Simulation summary

Within RPBE on rescaled PBEsol geometries, the step along [001] on the (110) surface of copper (Cu) (Fm3̄m, No. 225) (unreconstructed, one layer high, from the vicinal (430) surface with terraces 8.8 Å wide) (remark: the same calculation in r2SCAN+rVV10 missed its lab check) is found to have a step energy per repeat unit along the edge of 115 meV and a step energy per unit length of 31.3 meV/Å. Within PBEsol, the open step along [11-2] on the (111) surface of rhodium metal (Rh) (Fm3̄m, No. 225) (unreconstructed, one layer high, from the vicinal (243) surface with terraces 8.0 Å wide) (remark: the same calculation in r2SCAN+rVV10 missed its lab check) is found to have a step energy per repeat unit along the edge of 1080 meV and a step energy per unit length of 233.6 meV/Å. The step along [1-11] on the (110) surface of tantalum (Ta) (Im3̄m, No. 229) (unreconstructed, one layer high, from the vicinal (6 5 -1) surface with terraces 14.7 Å wide) was studied in r2SCAN+rVV10 on rescaled PBEsol geometries (remark: this method missed its lab check; run without spin, though a magnetic state lies lower), where its step energy per repeat unit along the edge equals 546 meV and its step energy per unit length equals 190.8 meV/Å. Within r2SCAN+rVV10 on rescaled PBEsol geometries, the step along [0001] on the (10-10) surface of ruthenium (Ru) (P6₃/mmc, No. 194) (unreconstructed, terrace ending in a close pair of planes, one layer high, from the vicinal (4-1-30) surface with terraces 9.4 Å wide, lowest-energy edge termination in PBEsol, whose least coordinated atom is Ru with 7 neighbours) (remark: this method missed its lab check; run without spin, though a magnetic state lies lower) is found to have a step energy per repeat unit along the edge of 1108 meV and a step energy per unit length of 260.4 meV/Å. Within r2SCAN+rVV10 on rescaled PBEsol geometries, the step along [010] on the Al-ended (100) surface of nickel monoaluminide (NiAl) (Pm3̄m, No. 221) (unreconstructed, one layer high, from the vicinal (501) surface with terraces 14.3 Å wide, lowest-energy edge termination in PBEsol at midway chemical potentials, whose least coordinated atom is Al with 8 neighbours, with 0.5 fewer Al atoms per period than the crystal and its terraces would have) (remark: this method missed its lab check; not converged with the slab's thickness or the k-mesh) is found to have an E_step per period (μ halfway between the pure-element limits) of 51 meV, a step line energy at the midpoint of the chemical potential range bounded by the pure elements of 17.7 meV/Å, a step formation energy per period in the Ni-rich limit (μ_Ni of pure Ni) of -294 meV and a step formation energy per period in the Al-rich limit (μ_Al of pure Al) of 395 meV. Within r2SCAN+rVV10 on rescaled PBEsol geometries, the open step along [1-100] on the (0001) surface of cobalt (Co) (P6₃/mmc, No. 194) (unreconstructed, one layer high, from the vicinal (11-24) surface with terraces 2.5 Å wide, mean of two alternating steps) (remark: this method missed its lab check) is found to have a step energy per repeat unit along the edge of 857 meV and a step energy per unit length of 200.7 meV/Å. Within RPBE on rescaled PBEsol geometries, the open step along [11-2] on the (111) surface of aluminum (Al) (Fm3̄m, No. 225) (unreconstructed, one layer high, from the vicinal (132) surface with terraces 5.7 Å wide) (remark: the same calculation in r2SCAN+rVV10 missed its lab check) is found to have a step energy per repeat unit along the edge of 395 meV and a step energy per unit length of 79.5 meV/Å. Within r2SCAN+rVV10 on rescaled PBEsol geometries, the B step (close-packed, with a triangular microfacet) on the (111) surface of nickel disilicide (NiSi₂) (fluorite structure, unreconstructed, terrace ending in a whole Si-Ni-Si layer, one layer high, from the vicinal (221) surface with terraces 11.0 Å wide, second lowest-energy edge termination in PBEsol at midway chemical potentials, whose least coordinated atom is Ni with 4 neighbours, with 1 fewer Si atom per period than the crystal and its terraces would have) (remark: this method missed its lab check) is found to have an E_step per period (μ halfway between the pure-element limits) of 780 meV, a step line energy at the midpoint of the chemical potential range bounded by the pure elements of 205.3 meV/Å, a step formation energy per period in the Ni-rich limit (μ_Ni of pure Ni) of 509 meV and a step formation energy per period in the Si-rich limit (μ_Si of pure Si) of 1052 meV. The A step (close-packed, with a square microfacet) on the (111) surface of Pb (Fm-3m) (unreconstructed, one layer high, from the vicinal (223) surface with terraces 14.1 Å wide) was studied in RPBE on rescaled PBEsol geometries (remark: the same calculation in r2SCAN+rVV10 missed its lab check; not converged with the slab's thickness or the k-mesh), where its step energy per repeat unit along the edge equals 81 meV and its step energy per unit length equals 22.5 meV/Å. The step along [1-10] on the (110) surface of ruthenium aluminide (RuAl) (Pm3̄m, No. 221) (unreconstructed, one layer high, from the vicinal (3 3 -1) surface with terraces 8.9 Å wide, lowest-energy edge termination in PBEsol at midway chemical potentials, whose least coordinated atom is Al with 7 neighbours, with 0.5 more Al atoms per period than the crystal and its terraces would have) was studied in r2SCAN+rVV10 on rescaled PBEsol geometries (remark: this method missed its lab check; not converged with the slab's thickness or the k-mesh), where its E_step per period (μ halfway between the pure-element limits) equals 210 meV, its step line energy at the midpoint of the chemical potential range bounded by the pure elements equals 49.9 meV/Å, its step formation energy per period in the Ru-rich limit (μ_Ru of pure Ru) equals 560 meV and its step formation energy per period in the Al-rich limit (μ_Al of pure Al) equals -140 meV. The step along [001] on the (110) surface of WSi2 (C11b structure, unreconstructed, one layer high, from the vicinal (210) surface with terraces 6.8 Å wide) was studied in RPBE on rescaled PBEsol geometries (remark: the same calculation in r2SCAN+rVV10 missed its lab check), where its step energy per repeat unit along the edge equals 897 meV and its step energy per unit length equals 113.6 meV/Å. Within PBEsol, the A step (close-packed, with a square microfacet) on the (111) surface of platinum (Pt) (Fm3̄m, No. 225) (unreconstructed, one layer high, from the vicinal (557) surface with terraces 13.6 Å wide) (remark: the same calculation in r2SCAN+rVV10 missed its lab check) is found to have a step energy per repeat unit along the edge of 367 meV and a step energy per unit length of 132.5 meV/Å. The step along [010] on the (100) surface of titanium nitride (TiN) (Fm3̄m, No. 225) (unreconstructed, one layer high, from the vicinal (501) surface with terraces 10.5 Å wide) was studied in r2SCAN+rVV10 on rescaled PBEsol geometries (remark: this method missed its lab check), where its step energy per repeat unit along the edge equals 1063 meV and its step energy per unit length equals 251.1 meV/Å. The step along [1-10] on the (110) surface of tungsten (W) (Im3̄m, No. 229) (unreconstructed, one layer high, from the vicinal (7 7 -2) surface with terraces 11.1 Å wide) was studied in PBEsol (remark: the same calculation in r2SCAN+rVV10 missed its lab check), where its step energy per repeat unit along the edge equals 1046 meV and its step energy per unit length equals 234.4 meV/Å. The step along [001] on the (110) surface of molybdenum (Mo) (Im3̄m, No. 229) (unreconstructed, one layer high, from the vicinal (310) surface with terraces 4.4 Å wide) was studied in PBEsol (remark: the same calculation in r2SCAN+rVV10 missed its lab check), where its step energy per repeat unit along the edge equals 648 meV and its step energy per unit length equals 207.3 meV/Å. The open step along [11-2] on the (111) surface of scandium trialuminide (Al₃Sc) (L12 structure, unreconstructed, one layer high, from the vicinal (243) surface with terraces 8.6 Å wide, second lowest-energy edge termination in PBEsol at midway chemical potentials, whose least coordinated atom is Al with 6 neighbours, with 0.33 fewer Sc atoms per period than the crystal and its terraces would have) was studied in PBEsol (remark: the same calculation in r2SCAN+rVV10 missed its lab check), where its E_step per period (μ halfway between the pure-element limits) equals 1566 meV, its step line energy at the midpoint of the chemical potential range bounded by the pure elements equals 156.9 meV/Å, its step formation energy per period in the Al-rich limit (μ_Al of pure Al) equals 1252 meV and its step formation energy per period in the Sc-rich limit (μ_Sc of pure Sc) equals 1880 meV. Within r2SCAN+rVV10 on rescaled PBEsol geometries, the step along [011] on the (100) surface of iridium (Ir) (Fm3̄m, No. 225) (unreconstructed, one layer high, from the vicinal (11 -1 1) surface with terraces 14.9 Å wide) (remark: this method missed its lab check; not converged with the slab's thickness or the k-mesh) is found to have a step energy per repeat unit along the edge of 207 meV and a step energy per unit length of 76.0 meV/Å. The step along [1-11] on the (110) surface of molybdenum disilicide (MoSi₂) (C11b structure, unreconstructed, one layer high, from the vicinal (4 3 -1) surface with terraces 13.7 Å wide, lowest-energy edge termination in PBEsol at midway chemical potentials, whose least coordinated atom is Si with 5 neighbours, stoichiometric) was studied in PBEsol (remark: the same calculation in r2SCAN+rVV10 missed its lab check), where its step energy per repeat unit along the edge equals 556 meV and its step energy per unit length equals 123.2 meV/Å. The B step (close-packed, with a triangular microfacet) on the (111) surface of cobalt disilicide (CoSi₂) (fluorite structure, unreconstructed, terrace ending in a whole Si-Co-Si layer, one layer high, from the vicinal (110) surface with terraces 4.3 Å wide, second lowest-energy edge termination in PBEsol at midway chemical potentials, whose least coordinated atom is Si with 3 neighbours, with 1 more Si atom per period than the crystal and its terraces would have) was studied in LDA on rescaled PBEsol geometries (remark: the same calculation in r2SCAN+rVV10 missed its lab check), where its E_step per period (μ halfway between the pure-element limits) equals 1523 meV, its step line energy at the midpoint of the chemical potential range bounded by the pure elements equals 407.3 meV/Å, its step formation energy per period in the Co-rich limit (μ_Co of pure Co) equals 1984 meV and its step formation energy per period in the Si-rich limit (μ_Si of pure Si) equals 1061 meV.